ferroelectric LiNbO$_3$ (R3c, #161), Cu on the Nb site (Cu$_\text{Nb}$), μ$_i$ = μ$_i$(pure element) for every species / HSE (remark: a hybrid suits this metal reservoir poorly; not checked against measurements) / ΔE$_f$(q = -4) with the Fermi energy at the VBM: 21.65 eV
polar orthorhombic (Pca21) Hf$_{0.5}$Zr$_{0.5}$O$_2$ with Sr on 3.12% of the cation sites and compensating vacancies on 1.56% of the O sites, in-plane cell vectors of the polar phase's (111) plane scaled by +3% biaxial strain, own orientation of lowest energy, one special quasi-random Zr$_{16}$Hf$_{15}$SrO$_{63}$ cell / r²SCAN (remark: not checked against measurements) / film energy relative to the polar orthorhombic phase (Pca2_1) film: 0.0 meV per formula unit
P63mc GaN containing 2.7×10²¹ cm⁻³ of Pb_Ga substitutional defects (6.25% of Ga sites), periodic charge-neutral doping, pristine r2SCAN lattice constants, SOC not included / r²SCAN (remark: not checked against measurements; its carriers are neither clearly free nor bound) / mean energy of the majority-spin Pb s level in the conduction band (above the valence band edge): 2.49 eV / bottom of the majority-spin Pb s level in the conduction band (above the valence band edge): 2.28 eV / top of the majority-spin Pb s level in the conduction band (above the valence band edge): 2.71 eV / filling of the majority-spin Pb s level in the conduction band: 76 % / share on Pb of the majority-spin Pb s level in the conduction band: 32 %
hydroxylated monoclinic HfO2(-111), with 2.3 terminal OH and 2.3 bridging OH per nm², O atom (bonded to C, and to Hf of the surface) of intact adsorbed RuCpEt(CO)2, coverage 0.76 per nm² / r2SCAN ΔSCF on r2SCAN+rVV10 geometries (remark: not checked against measurements) / core-level O 1s binding-energy shift (relative to O bonded to C in gaseous RuCpEt(CO)2): -0.08 eV / initial-state part of the O 1s shift (relative to O bonded to C in gaseous RuCpEt(CO)2): 1.05 eV / final-state (screening) part of the O 1s shift (relative to O bonded to C in gaseous RuCpEt(CO)2): -1.13 eV
P atom inserted into amorphous Ru$_{80}$P$_{20}$, optimized from starting points in the largest free-volume pockets, avg. over sites / r²SCAN (remark: not checked against measurements; a learned potential made the glass; some hops don't start from their lowest state; other atoms move most in some hops) / E$_{sol}$ at the saddle point of the easiest hop, referenced to bulk P: 0.13 eV
gaseous GeCl3(OMe), name: trichloro(methoxy)germane / binary-encounter-Bethe (BEB) theory on Hartree-Fock orbitals with an ωB97M-V threshold (remark: not checked against measurements) / total electron impact ionisation cross-section at 12 eV: 0.0816 Å²
non-crystalline In-Zn oxide of metal composition In:Zn = 5:1, O atom (bonded to 4 In; 2.60 Å from the defect) at an O vacancy with one H 2.8 Å away (charge -1; as H on metal; the missing O was bonded to 3 In; the metals nearest to the vacant site are In at 1.5 Å, In at 1.9 Å, In at 2.3 Å, In at 2.8 Å and In at 3.4 Å) / r²SCAN (remark: not checked against measurements; a learned potential made the glass; metals trap two of the electrons, and in HSE06 such forms are almost never as stable as charge +1; without the cell's charged background, about 0.2 eV higher per unit of positive charge; with the core hole its sign may differ) / ΔE$_B$(O 1s, initial state) with respect to the pristine-film O average: -0.36 eV / change in the atom's initial-state O 1s binding energy on introducing the defect: -0.22 eV
NW$_2$ (I4$_1$/amd, #141), freestanding nanowire (growth direction [110], diameter 0.78 nm), 24 atoms per unit cell, composition W$_{16}$N$_8$, T = 300 K, transport along the wire axis / PBEsol + non-self-consistent spin-orbit coupling on rescaled r2SCAN geometries (remark: not checked against measurements; partly reconstructed from the ideal cut; functionals differ widely on its moments; its moments gain little, and may vanish with more k-points; run without spin, though it may be magnetic) / ballistic conductance G$_b$: 1.82 G₀ / G$_{ballistic}$/A: 0.298 ×10¹⁵ S/m² / ratio of ballistic conductance per cross-sectional area to that of the bulk: 0.338 / (σ/τ)/(σ/τ)_bulk at equal constant τ: 0.110
wurtzite-type GaN substituted with magnesium on 18.8% of the cation sites and compensating nitrogen vacancies on 6.25% of the nitrogen sites, stress-free, one Ga$_{39}$Mg$_9$N$_{45}$ SQS, most favourable unconstrained ferroelectric reversal path identified in a cell of 48 f.u. / r²SCAN (remark: not checked against measurements) / barrier height for polarization switching: 78.1 meV per formula unit
CdTe, Zn on the Cd site (Zn$_\text{Cd}$), lowest-energy configuration for each charge state / r²SCAN (remark: not checked against measurements) / Ω$_{rel}$ at q = 0: -14.8 Å^3 / rate of change of formation energy with (001) in-plane biaxial tensile strain at charge 0: 24 meV/% / strain derivative of the defect formation energy under uniaxial tension along [110], charge state 0: 12 meV/%
hexagonal BN, N antisite on the B site next to C on the B site (N$_\text{B}$–C$_\text{B}$), at the measured lattice, charge -1, C1 symmetry, atom: the defect's N, with 2 N as neighbours / r²SCAN (remark: the structure may be metastable in r2SCAN) / highest single-atom vibrational wavenumber with all other atoms frozen: 746 1/cm / middle principal Einstein frequency of the atom with the rest of the lattice held fixed: 676 1/cm / ν̃_E (softest axis, all other atoms fixed): 405 1/cm
bare tetragonal SrTiO3(001), TiO2-ended, ordered monolayer of the thiol C8H18S (R-SH → RS* + H*, R = octyl, H* on a surface anion) / rev-vdW-DF2 (remark: not checked against measurements; a small difference, which magnifies errors; at one density or more, protons moved, so the layer isn't quite the equation's product) / reaction energy per additional molecule as coverage goes from 3.30 to 4.95 nm⁻² (negative if favourable): -1.7 eV